First-principles data

gaseous YI⁺, doublet, cation of: yttrium monoiodide
functional: ωB97X-D3(BJ)
Y–I distance: 2.618 Å